First-principles data

When Pd$_8$AuZn$_2$ (001) (space group C2/m) (11.8 Å thick) is calculated with PET-OMat-S (machine-learned potential), the E$_{surf}$ is 1.49 J/m2.